- cobalt nickel germanide (CoNi₂Ge₄) in R3̄m, No. 166: r²SCAN formation energy from the elements -0.1 eV per atom
- Mn2AgAl3 in P4/mmm: PET-OMat-S (machine-learned potential) formation energy from the elements -0.2 eV per atom
- Co-Cu-Al compound Co₂CuAl in P4/mmm, No. 123: RPA@PBEsol (remark: doubtful: it includes the strain energy of another functional's geometry) formation energy from the elements -0.1 eV per atom
- hafnium zirconium carbide (Hf₄ZrC₄) in I4/m, No. 87: LDA (remark: doubtful: it includes the strain energy of another functional's geometry) formation energy from the elements -1.0 eV per atom
- SbN₃ in R3, No. 146: MACE-MPA-0 (machine-learned potential) formation energy from the elements 1.0 eV per atom
- vanadium nickel silicide (V₅NiSi₂) in P4̄m2, No. 115: PET-OMat-S (machine-learned potential) formation energy from the elements -0.4 eV per atom
- rubidium lanthanum lutetium telluride (Rb₂LaLuTe₄) in P2/m, No. 10: SevenNet-0 (machine-learned potential) formation energy from the elements -1.4 eV per atom
- Hf-Pd-Ag compound Hf₂Pd₃Ag in P4mm, No. 99: LAK (remark: doubtful: it includes the strain energy of another functional's geometry) formation energy from the elements -0.5 eV per atom
- ordered CaAl₁.₅Ga₂.₅ in Pm, No. 6: r²SCAN+SOC formation energy from the elements -0.4 eV per atom
- chalcopyrite SnCdAs₂: mBEEF formation energy from the elements -0.2 eV per atom [lab value: formation enthalpy = -0.157 eV/atom]
- Ca2Ni4AgSb3 in P-4m2: GGA-PBEsol formation energy from the elements -0.5 eV per atom
- AlTeF in P1̄, No. 2: rev-vdW-DF2 formation energy from the elements -1.7 eV per atom
- manganese iridium cobalt germanide (MnIrCoGe) in F4̄3m, No. 216: LDA formation energy from the elements -0.1 eV per atom
- W₃TaS₇Te in P3m1, No. 156: SCAN+rVV10 formation energy from the elements -0.8 eV per atom
- Ta-Pt compound Ta₇Pt in I4/mmm, No. 139: SOGGA11 (remark: doubtful: it includes the strain energy of another functional's geometry) formation energy from the elements -0.2 eV per atom
- ordered Ge₂.₅Si₀.₅C₂ in R3m, No. 160: MS-PBEl (remark: doubtful: it includes the strain energy of another functional's geometry) formation energy from the elements 0.5 eV per atom
- ordered Sr₀.₅Ca₀.₅O in P3̄m1, No. 164, P-3m1 order with 12% unlike pairs: MACE-MPA-0 (machine-learned potential) formation energy from the elements -2.9 eV per atom
- Zr₈C₄N in P4̄m2, No. 115: SCAN (remark: doubtful: it includes the strain energy of another functional's geometry) formation energy from the elements -1.0 eV per atom
- MgAuSb in P63mc: GGA-PBEsol formation energy from the elements -0.4 eV per atom
- V-Cr-Fe compound V₂CrFe in Fm3̄m, No. 225: HSE06 formation energy from the elements 0.3 eV per atom
- CdKCO₃Cl in P6̄m2, No. 187: LDA formation energy from the elements -1.7 eV per atom
- Ni-Ag-In compound Ni₃Ag₂In in C2, No. 5: r²SCAN formation energy from the elements 0.2 eV per atom
- Mg₄Sb₂N in I4/mmm, No. 139: PBEsol+D3(BJ) (remark: doubtful: it includes the strain energy of another functional's geometry) formation energy from the elements -0.6 eV per atom
- ordered AlSnTe₀.₅Se₀.₅ in P2/m, No. 10: r²SCAN+rVV10 formation energy from the elements -0.3 eV per atom
- nickel iridium palladium germanide (Ni₄IrPdGe₂) in P4̄m2, No. 115: mBEEF (remark: doubtful: it includes the strain energy of another functional's geometry) formation energy from the elements -0.3 eV per atom
- Cr-Pt-Mn compound CrPt₆Mn in P4/mmm, No. 123: SevenNet-l3i5 (machine-learned potential) formation energy from the elements -0.3 eV per atom
- SrNiBr6 in R-3: r²SCAN formation energy from the elements -1.1 eV per atom
- strontium hafnium niobium selenide (Sr₂HfNbSe₆) in P4/mmm, No. 123: optB86b-vdW formation energy from the elements -1.2 eV per atom
- ZnLuPO in R3̄m, No. 166: r²SCAN formation energy from the elements -2.0 eV per atom
- ordered CaSe₀.₈Te₀.₂ in I4/m, No. 87: HSE06 formation energy from the elements -2.1 eV per atom
- Ru-Au-Cu compound RuAuCu₄ in Pmmm, No. 47: GGA-PBEsol formation energy from the elements 0.2 eV per atom
- cesium sodium bismuth selenide (CsNa₂BiSe₄) in I4̄2m, No. 121: r²SCAN formation energy from the elements -0.9 eV per atom